compound & space group & system & theory & remark & result \\
\hline
ZrSn$_{2}$S$_{4}$Se$_{2}$ & C2/m, #12 & Te substitutional on Se ($\mathrm{Te_{Se}}$), 1 in 12 & rVV10 & - & computed HOMO-LUMO gap 0.022 eV \\
CaCuSn & P-62m & (10-10) surface, 6.4 Å film & HSE06 & doubtful: it includes the strain energy of another functional's geometry & surface energy γ 0.89 J m⁻² \\
Sr$_{2}$SiO$_{4}$ & Fddd, #70 & - & PBEsol & - & Hill-averaged shear modulus G$_{H}$ 30.78 GPa; polycrystalline Young's modulus (Hill) 83.01 GPa; VRH Poisson's ratio 0.349; speed of sound (longitudinal, polycrystalline) 5.596 km/s; polycrystalline shear wave velocity 2.698 km/s; Debye characteristic temperature from elastic data 366.1 K \\
CuHgSI & Pna2$_{1}$, #33 & (010) facet, 12.5 Å film & HSE06 & - & computed band-gap energy 2.05 eV \\